DFT results

At the B3LYP-D4/C-PCM with no outer waters level, Cu(CHN4)(H2O)4⁺ (aq) (square pyramidal, doublet, ligand bound by 1 ring N; ligand, in any protonation state: tetrazolate) shows a Cu–N(ring) bond length of 1.954 Å, a shortest Cu–Ow bond distance of 2.001 Å and a greatest copper–oxygen bond length to an aqua ligand of 2.246 Å. At the B3LYP-D4/C-PCM with no outer waters level, aqueous [Cu(C7H3NO4)(H2O)2] (square pyramidal, doublet, ligand bound by 2 carboxyl O and 1 ring N; ligand, in any protonation state: dipicolinate) shows a Cu–N(ring) bond length of 1.916 Å, a length of the bond between Cu and the carboxyl O of the ligand of 2.033 Å, a shortest Cu–Ow bond distance of 2.003 Å and a greatest copper–oxygen bond length to an aqua ligand of 2.284 Å. According to B3LYP-D4/C-PCM with no outer waters, aqueous [Cu(C6H4NO2)(H2O)] (distorted T-shaped, singlet, ligand bound by 1 carboxyl O and 1 ring N; ligand, in any protonation state: picolinate) (remark: a structure keeps a stray imaginary mode) has a Cu–N(ring) bond length of 1.947 Å, a length of the bond between Cu and the carboxyl O of the ligand of 2.222 Å and a Cu–Ow bond distance of 1.959 Å. At the B3LYP-D4/C-PCM with no outer waters level, aqueous [Cu(C3H4N2)(OH)(H2O)3]⁺ (square pyramidal, doublet, ligand bound by 1 ring N, protonated at ring N; ligand, in any protonation state: imidazole) shows a Cu–N(ring) bond length of 1.986 Å, a Cu–OOH distance of 1.901 Å, a shortest Cu–Ow bond distance of 2.077 Å and a greatest copper–oxygen bond length to an aqua ligand of 2.362 Å. According to B3LYP-D4/C-PCM with no outer waters, [Cu(C3H3N2)2]- (solvent: water) (linear, singlet, ligand bound by 2 ring N; ligand, in any protonation state: pyrazole) has a Cu–N(ring) bond length of 1.877 Å.